First-principles data

| Compound | Space group | Method | Mean linear thermal expansion (100 K) [ppm/K] | Mean linear thermal expansion (200 K) [ppm/K] | Mean linear thermal expansion (300 K) [ppm/K] | Mean linear thermal expansion (400 K) [ppm/K] | Mean linear thermal expansion (500 K) [ppm/K] | Mean linear thermal expansion (700 K) [ppm/K] |
|---|---|---|---|---|---|---|---|---|
| B2 YIr | Pm-3m | DFT-r2SCAN | 6.1 | 7.5 | 7.8 | 7.9 | 8.0 | 7.9 |